Within r2SCAN, a (111) slab of L21 MnNi2Ge (terminated by half a plane of Mn, with Ni beneath) is found to have a Mn magnetic moment (topmost sites, within atomic spheres) of 4.01 μ_B and a Ni magnetic moment (topmost sites, within atomic spheres) of 0.34 μ_B.
Within r2SCAN, a (10-11) slab of hexagonal CuEuAs (P63/mmc, no. 194) (terminated by half a plane of Eu, with Cu beneath) is found to have a specific surface energy of 1.02 J m-2.
Within r²SCAN+U, a (10-1) slab of monoclinic Sr2Mn3H2P4O16 (P21/c, no. 14) (O-terminated, with O and Sr beneath) is found to have a calculated band gap energy at the crystal face of 3.72 eV.
A (110) slab of cubic PtSrGe (P213, no. 198) (Sr-terminated, with PtSrGe beneath) was studied in r2SCAN, where its mean tensile surface stress (τ11 + τ22)/2 equals 0.4 N/m.
Within r2SCAN, He migration by the interstitial mechanism in Al2O3 (θ-phase, charge 0) (remark: this method missed its lab check) is found to have a migration energy along the [0 1 0] direction of 0.86 eV.
Within r2SCAN, a (10-11) slab of rhombohedral Ni3Mg2P (R-3m, no. 166) (terminated by half a plane of Mg, with Ni2P beneath) is found to have a work function Φ of 3.42 eV.
Within r2SCAN, a (001) slab of monoclinic Cu3AsSe3S (Cm, no. 8) (CuAs-terminated, with SeS beneath) is found to have a work function Φ of 4.68 eV.
Within r2SCAN, a pair made of a substitutional S impurity at the O site and a substitutional Ga impurity at the Si site in quartz (SiO2) (P3221, no. 154) is found to have a pairing energy (Ga_{Si}^1+ + S_{O}^1+ → (Ga_{Si}–S_{O})^2+, > 0 is attractive) of 3.06 eV, a pairing energy (Ga_{Si}^0 + S_{O}^1+ → (Ga_{Si}–S_{O})^1+, > 0 is attractive) of 2.36 eV, a pairing energy (Ga_{Si}^1- + S_{O}^1+ → (Ga_{Si}–S_{O})^0, > 0 is attractive) of 2.01 eV and a pairing energy (Ga_{Si}^1- + S_{O}^0 → (Ga_{Si}–S_{O})^1-, > 0 is attractive) of 0.73 eV.
A (10-12) slab of trigonal PdCaTeO6 (P-31c, no. 163) (terminated by 2 O, with 2 O and PdTe beneath, from the bulk band edges) was studied in r2SCAN, where its ionization potential (IP) equals 7.36 eV.
A disordered solid solution of MgSi0.375Ge0.625P2 (I-42d, no. 122) was studied in r2SCAN, where its formation energy per atom equals -0.45 eV per atom.
Within HSE06, a pair made of a substitutional P impurity at the Ge site and a substitutional P impurity at the Ge site in zinc blende Si0.5Ge0.5 (ordered alloy phase) (remark: P_Ge–P_Ge(0) can rearrange into a lower defect; P_Ge–P_Ge can rearrange into a lower defect) is found to have a M_tot (q = 0) of 0 μ_B.
Within r²SCAN+rVV10 with HSE06 band edges, a native Te interstitial in rhombohedral ordered MgTe0.25Se0.75 (R3m, no. 160) (remark: further charges may be stable) is found to have an ε(0/1−) − Ev of 2.23 eV and an Ec − ε(0/1−) of 0.23 eV.
Within r²SCAN+rVV10 with HSE06 band edges, a H monovacancy in triclinic C18H15CrNO3 (P-1, no. 2) (2i site at (0.18, 0.81, 0.85)) (remark: further charges may be stable) is found to have a no. of unpaired electrons for defect charge 0 of 1 and a no. of unpaired electrons for defect charge -1 of 0.00.
Antisite vanadium on the Bi sublattice in tetragonal scheelite VBiO4 (I41/a, no. 88) was studied in HSE06, where its ε(2+/1+) − Ev equals 0.55 eV, its Ec − ε(2+/1+) equals 2.74 eV, its ε(1+/0) − Ev equals 1.40 eV, its Ec − ε(1+/0) equals 1.89 eV, its ε(0/1−) − Ev equals 2.50 eV and its Ec − ε(0/1−) equals 0.79 eV.
Within r2SCAN, CrTaF6 (I4/mmm) is found to have a cell volume per atom of 17.2 A^3/atom.
A substitutional Mg impurity at the Sc site in cubic Sc4C3 (I-43d, no. 220) was studied in HSE06, where its ε(0/1−) − Ev equals 0.00 eV and its Ec − ε(0/1−) equals 1.01 eV.
Within r2SCAN, an excess electron self-trapped as a small polaron in cubic ordered Mg0.75Hg0.25S (P-43m, no. 215) (remark: no self-trapped carrier was found) is found to have a stabilisation energy of the self-trapped state of 0.00 eV.
A substitutional Pr impurity at the Sr site in tetragonal NbGaSr2O6 (I4/m, no. 87) was studied in r²SCAN with HSE06 band edges (remark: further charges may be stable), where its 300 K emission peak width (FWHM) for capture of a VBM hole by the 0 charge state equals 0.66 eV.
Within RPA+ on HSE06's orbitals, N migration by the interstitial mechanism in MoS2 (bulk 2H, charge 0, unpaired electrons: 1) (remark: The program warned of gap_may_close and lost_moment; this method missed its lab check) is found to have a migration energy barrier Em within the (0 0 1) plane of 2.45 eV.
Antisite Mo on the In sublattice in rhombohedral MoIn6O12 (R-3, no. 148) (defect formation energy minimized over growth conditions) was studied in r²SCAN with HSE06 band edges, where its formation energy at the VBM for charge state +3 equals -8.48 eV, its formation energy at the VBM for charge state +2 equals -5.67 eV, its formation energy at the VBM for charge state +1 equals -2.47 eV, its formation energy at the VBM for charge state 0 equals 0.75 eV and its formation energy at the VBM for charge state -1 equals 5.17 eV.
Within HSE06, a (110) slab of tetragonal AlMg2AgTe4 (I-42m, no. 121) (Te-terminated, with 2 Mg beneath, from the bulk band edges) is found to have an electron affinity (EA) of 3.38 eV.
Within HSE06, a substitutional In impurity at the Cd site in orthorhombic CdSiAsP (I212121, no. 24) is found to have an ε(1+/0) − Ev of 1.82 eV and an Ec − ε(1+/0) of 0.03 eV.
A (10-1) slab of monoclinic SO3 (P21/c, no. 14) (O-terminated, with S beneath, from the bulk band edges) was studied in HSE06, where its ionization potential (IP) equals 10.61 eV.
Antisite S on the Al sublattice in tetragonal AlAg2BS4 (I-4, no. 82) was studied in HSE06 (remark: further charges may be stable), where its ε(1−/3−) − Ev equals 2.11 eV and its Ec − ε(1−/3−) equals 1.12 eV.